Computed values

Bis(2,4-dimethylpentadienyl)ruthenium adsorbed on a full inhibitor layer of acetylacetone (enol) (bound by Hacac → C5H7O2* + ½ H2; 2.5 per nm²), less one molecule per cell, on bare ruthenium(0001) (lateral cell area 1.57 nm², under 10 Pa of gas) was studied in transition-state theory on optB88-vdW//r2SCAN+rVV10 (remark: not checked against measurements; with estimated vibrations), where its log10 of the equilibrium fractional coverage by the intact molecule at 250 °C, ignoring reactions equals -4.3.
Within transition-state theory on ωB97M-V//r2SCAN+rVV10, H2O adsorbed on a full inhibitor layer of ethanol (bound by EtOH + OH* → C2H5O* + H2O; 5.4 per nm²) on amorphous Al₂O₃ with 7.2 OH/nm² (lateral cell area 1.11 nm², under 10 Pa of gas) (remark: r2SCAN+rVV10 missed its lab check on layers' densities and losses; one patch of a glass that a learned potential made; the reference surface relaxed to a lower form; the slab has a lower form) is found to have a log10 of the equilibrium fractional coverage by the intact molecule at 250 °C, ignoring reactions of -4.3.
Bis(cyclopentadienyl)dimethylhafnium adsorbed on a full inhibitor layer of acetylacetone (enol) (bound by Hacac + OH* → C5H7O2* + H2O; 3.3 per nm²), less one molecule per cell, on amorphous HfO₂ with 6.7 OH/nm² (lateral cell area 1.19 nm², under 10 Pa of gas) was studied in transition-state theory on r2SCAN+rVV10 (remark: not checked against measurements; one patch of a glass that a learned potential made; with estimated vibrations), where its log10 of the equilibrium fractional coverage by the intact molecule at 250 °C, ignoring reactions equals -8.8.
Within transition-state theory on HSE06-D3(BJ)//r2SCAN+rVV10, bis(ethylcyclopentadienyl)ruthenium adsorbed on a full inhibitor layer of butylphosphonic acid (bound by BuPO3H2 + OH* → PC4H10O3* + H2O; 3.4 per nm²) on amorphous SiO₂ with 4.1 OH/nm² (lateral cell area 1.45 nm², under 10 Pa of gas) (remark: not checked against measurements; one patch of a glass that a learned potential made; the slab has a lower form; with estimated vibrations) is found to have a log10 of the equilibrium fractional coverage by the intact molecule at 250 °C, ignoring reactions of -8.0.
Tricarbonyl(trimethylenemethane)ruthenium adsorbed on a full inhibitor layer of bis(dimethylamino)dimethylsilane (bound by SiMe2(NMe2)2 + H* → SiC4H12N* + C2H7N; 2.0 per nm²), less one molecule per cell, on amorphous TiO2 with 4.1 OH per nm² (1.46 nm² cell, gas at 10 Pa) was studied in transition-state theory on rev-vdW-DF2//r2SCAN+rVV10 (remark: not checked against measurements; one patch of a glass that a learned potential made; with estimated vibrations), where its log10 of the equilibrium fractional coverage by the intact molecule at 250 °C, ignoring reactions equals -8.6.
(dimethylamino)trimethylsilane adsorbed on Mo(110), with half a layer of O in threefold hollows (2×1) (1.12 nm² cell, gas at 10 Pa) was studied in transition-state theory on optB88-vdW//r2SCAN+rVV10 (remark: not checked against measurements), where its log10 of the equilibrium fractional coverage by the intact molecule at 250 °C, ignoring reactions equals -7.2.
Within transition-state theory on optB88-vdW//r2SCAN+rVV10, triethylaluminium adsorbed on a full inhibitor layer of (dimethylamino)trimethylsilane (bound by SiMe3(NMe2) → SiC5H14N* + ½ H2; 2.0 per nm²) on bare tungsten(110) (lateral cell area 1.48 nm², under 10 Pa of gas) (remark: not checked against measurements; with estimated vibrations) is found to have a log10 of the equilibrium fractional coverage by the intact molecule at 250 °C, ignoring reactions of -6.9.
Dichlorodimethylsilane adsorbed on amorphous Si3N4 with 4.3 NH2 and 4.3 NH per nm² (1.16 nm² cell, gas at 10 Pa) was studied in transition-state theory on r2SCAN+rVV10 (remark: not checked against measurements; one patch of a glass that a learned potential made; the slab has a lower form), where its log10 of the equilibrium fractional coverage by the intact molecule at 250 °C, ignoring reactions equals -8.7.
Within transition-state theory on optB88-vdW//r2SCAN+rVV10, dichlorobis(cyclopentadienyl)hafnium adsorbed on AlN(0001), with NH2 on three in four of the top Al atoms and NH3 on the rest (1.00 nm² cell, gas at 10 Pa) (remark: not checked against measurements; the polar slab has an unscreened field) is found to have a log10 of the equilibrium fractional coverage by the intact molecule at 250 °C, ignoring reactions of -6.1.
MoO2Cl2 adsorbed on a full inhibitor layer of pyrrole (bound by pyrrole → C4H4N* + ½ H2; 3.9 per nm²), less one molecule per cell, on clean (100) surface of TiN (lateral cell area 1.78 nm², under 10 Pa of gas) was studied in transition-state theory on r2SCAN+rVV10 (remark: not checked against measurements; with estimated vibrations), where its log10 of the equilibrium fractional coverage by the intact molecule at 400 °C, ignoring reactions equals 0.0.
Within transition-state theory on rev-vdW-DF2//r2SCAN+rVV10, butanethiol adsorbed on bare cobalt(0001) (lateral cell area 0.84 nm², under 10 Pa of gas) (remark: this method missed its lab check on desorption) is found to have a log10 of the equilibrium fractional coverage by the intact molecule at 250 °C, ignoring reactions of -0.9.
MoF6 adsorbed on bare copper(100) (lateral cell area 1.01 nm², under 10 Pa of gas) was studied in transition-state theory on r2SCAN+rVV10, where its log10 of the equilibrium fractional coverage by the intact molecule at 250 °C, ignoring reactions equals 0.0.